Formula; System; Method; Remark; Result
V_O–H complex near the a-Al2O3/a-InGaZnO4 interface; in the amorphous InGaZnO4, 1.5 Å away from interface 1; r2SCAN; "one site in one model; the carrier is trapped on other atoms nearby; not checked against measurements"; H binding energy at fixed charge state q = +1 (free-atom reference, positive = bound) 3.05 eV
Si vacancy with added H near the interface of SiO2 on Si(001) (model 3); distance from interface 1 into the Si: 3.4 Å; HSE06; "one site in one model; includes a wider rearrangement of the stack; not checked against measurements"; "H binding energy at fixed charge state q = -1 (free-atom reference, positive = bound) 3.05 eV; H binding energy at fixed charge state q = -2 (free-atom reference, positive = bound) 2.83 eV; binding energy Eb with respect to a free H atom (EF at the Si CBM, Eb > 0 if bound) 3.05 eV"
V_O–H complex near the a-HfO2/a-In3GaZn2O8 interface; in the amorphous In3GaZn2O8, 1.2 Å away from interface 1; HSE06; "one site in one model; the passivant doesn't stay bonded at the defect; not checked against measurements"; H binding energy at fixed charge state q = +1 (free-atom reference, positive = bound) 3.59 eV
N replacing O, plus added H, near the interface of an amorphous HfO2 layer on amorphous InGaZn4O7; in the amorphous InGaZn4O7, 0.5 Å away from interface 1; r2SCAN; "one site in one model; the passivant doesn't stay bonded at the defect; its depth differs with its charge; not checked against measurements"; "H binding energy at fixed charge state q = +1 (free-atom reference, positive = bound) 3.92 eV; binding energy of H relative to a free H atom (positive if bound), Fermi level at midgap of amorphous InGaZn4O7 4.30 eV"
W replacing Ga, plus added H, near the interface of an amorphous Al2O3 layer on amorphous InGa3Zn2O8; in the amorphous InGa3Zn2O8, 0.6 Å away from interface 1; HISS; "one site in one model; includes a wider rearrangement of the stack; the passivant doesn't stay bonded at the defect; an unsure charge correction; not checked against measurements"; "dissociation energy for release of a free H atom, EF = E_VBM of a-InGa3Zn2O8 8.13 eV; binding energy of H relative to a free H atom (positive if bound), Fermi level at midgap of amorphous InGa3Zn2O8 6.23 eV; binding energy of H relative to a free H atom (positive if bound), Fermi level at the CBM of amorphous InGa3Zn2O8 4.32 eV"
Al replacing Ga, plus added H, near the interface of an amorphous HfO2 layer on amorphous InGa3Zn2O8; in the amorphous InGa3Zn2O8, 3.0 Å away from interface 1; HSE06; "one site in one model; not checked against measurements"; "dissociation energy for release of a free H atom, EF = E_VBM of a-InGa3Zn2O8 5.86 eV; binding energy of H relative to a free H atom (positive if bound), Fermi level at midgap of amorphous InGa3Zn2O8 4.43 eV; binding energy of H relative to a free H atom (positive if bound), Fermi level at the CBM of amorphous InGa3Zn2O8 3.00 eV"
H-decorated O vacancy near the interface of amorphous SiO2 on amorphous InGaZnO4 (interface model 2); in the amorphous SiO2, 5.7 Å away from interface 2; HSE06; "one site in one model; the passivant doesn't stay bonded at the defect; its depth differs with its charge; not checked against measurements"; "dissociation energy for release of a free H atom, EF = E_VBM of a-InGaZnO4 4.88 eV; binding energy of H relative to a free H atom (positive if bound), Fermi level at midgap of amorphous InGaZnO4 3.56 eV"
C on Si's site with added H near the interface of SiO2 on the polar faces of 4H-SiC; 0.8 Å into the 4H-SiC from interface 1, the Si face, (0001), of 4H-SiC against SiO2; r2SCAN; "one site in one model; includes a wider rearrangement of the stack; the passivant doesn't stay bonded at the defect; its depth differs with its charge; not checked against measurements"; H binding energy at fixed charge state q = +2 (free-atom reference, positive = bound) 2.12 eV
Mg_In-H complex near the amorphous Al2O3/bixbyite In2O3(001) interface; 3.8 Å past interface 1 into the bixbyite In2O3; HISS; "one site in one model; the passivant doesn't stay bonded at the defect; not checked against measurements"; BE w.r.t. free H atom (EF at bixbyite In2O3 VB edge, positive = bound) 5.60 eV
O dangling bond (backed by three Hf) with added H near the interface of amorphous HfO2 on monolayer MoS2; in the amorphous HfO2, 2.0 Å away from interface 1; r2SCAN+rVV10; "one site in one model; a lower structure may be missing; not checked against measurements"; "binding energy (positive if bound) relative to a free H atom (Fermi level at mid-gap of monolayer MoS2) 3.73 eV; binding energy (positive if bound) relative to a free H atom (Fermi level at the CBM of monolayer MoS2) 2.86 eV"
an O vacancy with added H near the interface of amorphous Al2O3 on amorphous In3GaZn2O8; 1.3 Å into the amorphous Al2O3 from interface 1; HSE06; "one site in one model; includes a wider rearrangement of the stack; not checked against measurements"; H binding energy at fixed charge state q = +1 (free-atom reference, positive = bound) 3.62 eV
W replacing Ga, plus added H, near the interface of an amorphous HfO2 layer on amorphous InGaZnO4; in the amorphous InGaZnO4, 2.8 Å away from interface 1; HISS; "one site in one model; includes a wider rearrangement of the stack; an unsure charge correction; not checked against measurements"; "dissociation energy for release of a free H atom, EF = E_VBM of a-InGaZnO4 6.98 eV; binding energy of H relative to a free H atom (positive if bound), Fermi level at midgap of amorphous InGaZnO4 5.21 eV; binding energy of H relative to a free H atom (positive if bound), Fermi level at the CBM of amorphous InGaZnO4 2.83 eV"
an O vacancy with added H near the interface of amorphous Al2O3 on amorphous InGaZn4O7; 0.4 Å into the amorphous Al2O3 from interface 2; HISS; "one site in one model; a nearby site is lower; a lower state of another sort isn't counted; includes a wider rearrangement of the stack; an unsure charge correction; a lower structure may be missing; the passivant doesn't stay bonded at the defect; not checked against measurements"; "dissociation energy for release of a free H atom, EF = E_VBM of a-InGaZn4O7 7.06 eV; binding energy of H relative to a free H atom (positive if bound), Fermi level at midgap of amorphous InGaZn4O7 5.36 eV; binding energy of H relative to a free H atom (positive if bound), Fermi level at the CBM of amorphous InGaZn4O7 3.66 eV"